{"formula": "YZnIn6", "sg": "P4/mmm", "xc": "r2SCAN", "computed bandgap energy [eV]": 0.00}
{"formula": "triclinic sodium vanadium bromide NaVBr4", "sg": "P-1", "xc": "r²SCAN+U+rVV10", "average QTAIM charge of Na [e]": 0.86, "average QTAIM charge of V [e]": 1.63, "average QTAIM charge of Br [e]": -0.62}
{"formula": "hexagonal LaPuH2Cl4", "sg": "P-6m2", "xc": "r²SCAN+rVV10", "magnetic moment per atom [μ_B/atom]": 0.00}
{"formula": "triclinic C16H18N2Zn", "sg": "P-1", "xc": "r²SCAN+rVV10", "carbon 2p occupation number per atom": 2.8, "DOS-weighted average of E − E_VBM over occupied C 2p states [eV]": -5.14}